Calculated properties

gaseous OsBr4⁻, quartet, anion of: osmium tetrabromide
functional: ωB97X-D3(BJ)
stockholder (Hirshfeld) charge on Os: 0.12 e
Hirshfeld charge on each Br atom: -0.28 e
Os Hirshfeld spin population: 2.39
Hirshfeld spin population on each Br atom: 0.15